Calculated properties

Compound  Symmetry  Case  Method  Remark  Result
reaction of VO(OH)2–OVO(OH)2 (model compound for V2O5) with HF and the H3O⁺ ion that cleaves the V–O linkage in water  -  1 M pre-complexed etchant, +3 explicit H2O, new metal-ligand bond forms first  PBE0-D3(BJ)/SMD//B3LYP-D4  this method missed its lab check; includes the metal's uptake of water; the metal may hold too few waters; forms with a further bridge, which can be much lower, were left out  ΔG(INT) relative to isolated reactants (bond unbroken, new metal-bound group other than H₂O, T = 25 °C) -0.4 kJ/mol
diamond cubic Si  Fd-3m  Sb on Si's site next to interstitial Si, net spin 0 μB at charge +1 and 1 μB at charge 0, in a metastable form at charge +1  HISS + one-dimensional multiphonon theory with HSE06 coupling  it has rearranged away from the named sites; other routes probably dominate; such values missed their lab check badly, and real capture can be far faster  direct MPE hole capture cross section at 300 K (initial charge 0) 1.9e-23 cm²
α-cristobalite SiO2(101) with 4.9 single silanols per nm²  -  C atom (in C6H18N3V; bonded to 3 H and N; one of 6 alike) of the adsorbed product of the step O-H* + V(NMe2)4 → O-V(NMe2)3* + HNMe2, coverage 0.61 per nm²  r2SCAN ΔSCF on r2SCAN+rVV10 geometries  not checked against measurements; the product may have lower forms  XPS chemical shift of C 1s vs. C bonded to 4 H in CH4(g) 0.11 eV; C 1s BE shift, initial-state part (reference: C bonded to 4 H in gas-phase CH4) 1.70 eV; final-state contribution to the C 1s core-level shift relative to C bonded to 4 H in gas-phase CH4 -1.59 eV
4H-SiC(0001), with one H on each top Si atom, after replacing 3.1 H per nm² by I  -  reaction H(surface) + HI(g) → I(surface) + H2(g), 0.98 nm² cell  RPA@PBEsol//r2SCAN+rVV10  r2SCAN+rVV10 missed its lab check on metals; on the hexagonally stacked one of this polytype's two terraces  ΔEr averaged over coverage from 0 to this value -0.83 eV
orthorhombic CMo2  Pbcn, No. 60  Pd at the C position (Pd_C), chemical potentials bounded by the elemental phases or spontaneous vacancy formation, competing compounds not considered  PBEsol on r2SCAN geometries  not checked against measurements  Pd impurity formation energy in the Mo-rich limit, referenced to bulk Pd 5.07 eV; Pd impurity formation energy in the C-rich limit, referenced to bulk Pd 5.68 eV
C interstitial near the SiO2/4H-SiC(11-20) interface  -  4.6 Å into the amorphous SiO2 from interface 2, bonded to 1 O + 1 Si at charge +2, bonded to 1 O + 2 Si at charge -2, Fermi level at the VBM of 4H-SiC, against graphite  hybrid DFT (HSE06)  one site in one model; not converged with the cell's size; not checked against measurements  defect formation energy E_f for q = -1 7.27 eV; defect formation energy E_f for q = -2 10.92 eV
HfO4Zr  Pc, No. 7  W–Al complex (W_Hf–Al_Hf), polar orthorhombic phase, Hf and Zr in alternate (001) planes, charge 0, spin 1/2, about C1 symmetry, nucleus: Zr with 7 O at 2.01 to 2.35 Å, 3.46 Å from the atom with the most spin  DD-PBE0 on HSE06 geometries  hardly checked against measurements for such a metal; the isotropic part lacks core polarization  ⁹¹Zr anisotropic hyperfine coupling constant b (A∥ = a + 2b) 0.43 MHz
orthorhombic IrSi  Pnma, No. 62  Ta at the Si position (Ta_Si)  PBEsol on r2SCAN geometries  not checked against measurements  solution energy of Ta relative to bulk Ta and bulk Si 1.51 eV
gas-phase Rh(hfac)(CO) + H2O oxidative addition yielding RhH(hfac)(OH)(CO)  -  hfac: hexafluoroacetylacetonate  transition-state theory with Eckart tunneling on ωB97M-V//ωB97X-D3(BJ)  this method missed its lab check on rates; may be far slower at low pressure  log₁₀[k∞(100 °C)/(cm³ molec⁻¹ s⁻¹)] -16.7; log₁₀[k∞(200 °C)/(cm³ molec⁻¹ s⁻¹)] -16.1; log₁₀[k∞(300 °C)/(cm³ molec⁻¹ s⁻¹)] -15.7; log₁₀[k∞(400 °C)/(cm³ molec⁻¹ s⁻¹)] -15.3
bare tetragonal SrTiO3(001), SrO-ended  -  ordered monolayer of the sulfonic acid C12H26O3S (R-SO3H → RSO3* + H*, R = dodecyl, H* on a surface anion), coverage 3.3 molecules nm⁻², 1 per surface cell  rev-vdW-DF2  this kind of calculation missed its lab check; such changes were mostly too negative  work function change upon coating (vacuum level shift, no band bending) 1.17 eV
cubic Mo3Si  Pm-3n, No. 223  La at the Mo position (La_Mo)  DFT (r2SCAN)  not checked against measurements  solution energy of La relative to bulk La and bulk Mo 3.96 eV
gas-phase ligand exchange between PtF6 and SiCl4 to form PtClF5 and SiCl3F  -  -  PBE0-D3(BJ)//ωB97X-D3(BJ)  not checked against measurements; DFT didn't confirm the whole path; strong spin-orbit coupling is left out  ΔHTS (T = 298 K, triplet, step 2/2, rel. to separated reactants) -24.6 kJ/mol
the reaction Mo(EtCp)* + O* → Mo* + cyclo[C(CH2CH3)(O)CHCHCHCH]* on Mo(110)  -  -  harmonic transition-state theory on optB88-vdW//rev-vdW-DF2  the same calculation in rev-vdW-DF2 missed its lab check on barriers; an adsorbate's ring lies on the surface, and has nearly left its metal; a lower path, on which other bonds change too, may exist  log10 of the site-normalized forward rate constant in s⁻¹ at unit coverages, 200 °C -15.2; log10 of the site-normalized forward rate constant in s⁻¹ at unit coverages, 300 °C -10.2; log10 of the site-normalized forward rate constant in s⁻¹ at unit coverages, 400 °C -6.7
bare anatase TiO2(101)  -  one impact of a neutral 25 eV Ar atom, incident along the normal, aimed at a point 0.1 Å from the highest Ti atom, on a line that passes 1.58 Å from O at the top and 0.10 Å from Ti 0.9 Å below the top, slab at 0 K, at the moment of the greatest force on the projectile  PBEsol on r2SCAN geometries  not checked against measurements; one trajectory, not a mean  E_pot relative to the resting slab plus the isolated projectile 14.77 eV
amorphous Ir50Ta50  -  melt-quenched  LDA on PBEsol geometries  a learned potential made the glass  density of states at the Fermi energy N(EF) 0.71 states/(eV atom)
an O vacancy with added N near the interface of amorphous Al2O3 on amorphous InGa3Zn2O8  -  4.9 Å into the amorphous InGa3Zn2O8 from interface 1  hybrid DFT (HSE06)  one site in one model; a lower structure may be missing; the defect moves or rebonds away from this site; a nearby site is lower; a lower state of another sort isn't counted; includes a wider rearrangement of the stack; its depth differs with its charge; not checked against measurements  binding energy of N relative to a free N atom (positive if bound), Fermi level at the VBM of amorphous InGa3Zn2O8 6.06 eV
hydroxylated monoclinic HfO2(-111), with 2.3 terminal OH and 2.3 bridging OH per nm²  -  O atom (in C11H19O2; bonded to C, and to Hf of the surface; accepting an H bond from O; one of 2 alike) of reacted 2,2,6,6-tetramethyl-3,5-heptanedione (enol) (split into C11H19O2 (on Hf) and H (on O)), coverage 0.57 per nm²  HSE06 ΔSCF on r2SCAN+rVV10 geometries  its lab check passed, but had no case like this; other products may be lower  O 1s BE (vs. E_vac of the adsorbate-free surface, one-point calibration to experiment) 536.57 eV; XPS chemical shift of O 1s from the substrate component 1.38 eV
free-standing (101)-oriented anatase TiO2 film (I41/amd, 6 cation layers thick)  -  2×1 cell, bare, 1 Ce_Ti per 39 Å² cell, dopants in the second cation layer  r2SCAN+rVV10  not checked against measurements  average effective coordination number of Ce 5.9; mean Ce bond distance 2.166 Å; mean Bader charge qB of cerium 2.38 e; average change in bond vectors far from the dopants 0.02 Å
scission of the hafnium–oxygen bond of Hf(OH)3-OY(OH)2(H2O), a cluster model of doped or mixed HfO2, by H3PO4 in water  -  3 additional explicit H₂O, etchant at 1 mol L⁻¹, path starting with binding of the new group at the metal center  r2SCAN-D4/SMD//B3LYP-D4  this method missed its lab check; the metal has fewer neighbors than in many solids, so may react far more easily than its film; the metal may hold too few waters; ωB97M-V's barriers on metals are below measured ones; forms with a further bridge, which can be much lower, were left out  maximum Gibbs energy rise from the reactants or any on- or off-path minimum to a later transition state at 25 °C 48.0 kJ/mol; log10(k_Eyring/s⁻¹) per bond at 25 °C with 1 mol/L etchant 4.4
amorphous Ga-Zn mixed oxide with a molar Ga-to-Zn ratio of 1:5  -  Ga atom (bonded to 4 O at 1.82 to 1.89 Å) (the lower in coupling of 2 such), sample 7, generated by quenching, no defect introduced  DFT (r2SCAN)  such values missed their lab check; a learned potential made the glass  ⁷¹Ga quadrupolar coupling constant C_Q 11.8 MHz; EFG asymmetry parameter η 0.42
sapphire (Al2O3)  -  Ga–C complex (Ga_Al–C_O), charge +1, spin 1/2, about C1 symmetry, nucleus: Al with 5 O at 1.87 to 2.01 Å and 1 C at 1.94 Å, 1.94 Å from the atom with the most spin  hybrid DFT (HSE06)  this charge is never the stable one; the isotropic part lacks core polarization  smallest-magnitude principal value of the ²⁷Al hyperfine tensor -30.5 MHz; ²⁷Al principal hyperfine constant Aii (middle in magnitude) -32.5 MHz; largest-magnitude principal value of the ²⁷Al hyperfine tensor -33.5 MHz
gas-phase abstraction reaction of F atoms with SiH(CH3)3 to give SiH(CH2)(CH3)2 and HF  -  -  ωB97X-D3(BJ)  -  298 K reaction entropy at 1 bar 33.5 J/(mol K); zero-point vibrational energy contribution to the heat of reaction -11.9 kJ/mol
2H-AlN  -  Os at the Al position (Os_Al), charge -2, spin 3/2, about C3v symmetry, nucleus: Al with 4 N at 1.87 to 1.90 Å, 5.22 Å from the atom with the most spin, mean of 6 alike  PBEsol on HSE06 geometries  the isotropic part lacks core polarization  isotropic hyperfine parameter a for ²⁷Al 3.81 MHz; axial part b of the aluminum-27 hyperfine interaction (A∥ = A_iso + 2b) 0.29 MHz
two-step (AB) thermal ALD of Rh on single-crystal Rh(100), A = Rh(CH2CHCH2)(CO)2, B = H2  -  doses: 10 Pa for 2 s then 100 Pa for 10 s, with 5 s purges  a mean-field microkinetic model on optB88-vdW//rev-vdW-DF2 (worse than guessing on published processes)  this model missed its lab check; the model has no sink for the precursor's carbon, so any that stays limits growth; saturation is unsure, as dense layers rebuild the surface; no growth of Rh; that may be false, as this functional puts deposition too far uphill; not yet steady  net Rh deposition per ALD cycle at 100 °C 0.049 atoms/nm²